According to r²SCAN+rVV10, against HSE06's band edges, Sb incorporated on the Te sublattice in CuBe2InTe4 (I-4, no. 82) has an E_A − E_V of 0.44 eV, a depth ΔE of the deepest defect level from the closer of E_c and E_v of 0.44 eV, a peak position of the acceptor luminescence band of 1.07 eV and a classical capture barrier of 2.00 eV.
At the r2SCAN level, NaTaW3S8 (P6_3/mmc, no. 194) shows a bulk modulus of 45 GPa.
At the r²SCAN, quasi-harmonic to first order level, Sc2Os (I4/mmm, no. 139) shows a mean linear thermal expansion coefficient at 300 K from r2SCAN of 7.3 ppm/°C, an average linear thermal expansion coefficient from 300 to 1000 K calculated with r2SCAN of 8.0 ppm/°C, a mode-averaged Grüneisen parameter at 300 K calculated with the r²SCAN functional of 0.80, a thermal pressure coefficient αK_T at 300 K calculated with r²SCAN of 1.53 MPa/K, a coefficient of thermal expansion α_a in the a direction at 300 K calculated with r2SCAN of 4.4 ppm/°C and a linear thermal expansion coefficient along the b axis at 300 K (r2SCAN) of 4.4 ppm/°C.
At the r2SCAN level, Hf3Os4Sn (P4/mmm, no. 123) shows a volumetric mass density of 17.34 g/cc, an energy above the lowest-energy combination of other phases of 24 meV per atom, an atomisation energy per atom of 7.41 eV per atom and a Fermi-level density of states of 0.02 per eV per atom.
According to r²SCAN+rVV10, EuCu8Cd3Ge4Te4Se12 (Pm, no. 6) (remark: the magnetic order is undecided) has a largest atomic magnetic moment of 6.78 Bohr magnetons, a magnetisation μ_0M of 0.10 T and a min(E_non-FM) − E_FM of -1 meV per magnetic atom.
According to HSEsol, Sc2TeS2 (Immm) has a calculated band gap E_g of 1.48 eV.
At the r2SCAN level, the (001) Na3La(O2)3 surface (P1, no. 1) (remark: may be polar) shows an E_surf of 0.64 J/m².
According to r2SCAN, the (111) LaIn3 surface (Pm-3m, no. 221) has an E_vac − E_F of 3.62 eV.
At the r2SCAN level, the (011) surface of La3Ni2Cu9 (Immm) (no spin) (remark: perhaps lowered by a distortion) shows an E_surf of 1.15 J/m².
At the r2SCAN level, PbAl2O(BO3)2 (R-3c) shows a total magnetic moment per atom of 0.00 μB per atom.
According to r²SCAN+rVV10, LuPd3 (Pm-3m, no. 221) has a total magnetic moment per atom of 0.00 μB per atom.
At the r2SCAN level, Mg3Ti4N4 (P-3m1) shows a volumetric mass density of 3.91 g/cc, an energy above the lowest-energy combination of other phases of 104 meV per atom, an atomisation energy per atom of 5.22 eV per atom and a Fermi-level density of states of 0.23 per eV per atom.
At the HSE06 level, Dy5Co(BO3)6 (P-3, no. 147) (remark: 4f levels left out) shows a calculated band gap E_g of 4.22 eV.
At the PBEsol level, KSc2OTe2 (P4/mmm, no. 123) shows a shear modulus of elasticity of 23 GPa and an E of 59 GPa.
According to r2SCAN, Zr5Sb3O (P63/mcm) has a shear modulus of elasticity of 55.8 GPa and an E of 147 GPa.
At the PBEsol level, Sc4TaC4 (C2/m, no. 12) (remark: the magnetic order is undecided) shows a total magnetic moment per atom of 0.10 μB per atom.
According to r2SCAN, Ga2S3 (C222, no. 21) has a total magnetic moment per atom of 0.00 μB per atom.
At the r²SCAN+rVV10 level, ZnIn2SnN4 (Pmn2_1, no. 31) shows a volumetric mass density of 6.77 g/cc, an energy above the lowest-energy combination of other phases of 6 meV per atom and an atomisation energy per atom of 3.83 eV per atom.
At the r²SCANh level, Cu16MgGa6ZrB8S32 (P-4, no. 81) shows a V/N of 16.5 Å3/atom.
According to r2SCAN, Na4Li3Ag2Mg3Te8 (P1, no. 1) has an E_form of -0.94 eV per atom.
At the r2SCAN level, the (10-11) Ca2NiSi3 surface (P6/mmm, no. 191) (spin-restricted) shows an E_vac − E_F of 3.08 eV.
At the r²SCAN+rVV10 level, LaAlGeTe (P-3m1, no. 164) shows a calculated band gap E_g of 0.00 eV.
According to r2SCAN, the (016) Ni3PdSi4 surface (P2_1/m, no. 11) (spin-restricted) has an E_surf of 1.66 J/m².
According to r2SCAN, Zn2GaPN4 (I-4) has a V/N of 10.6 Å3/atom.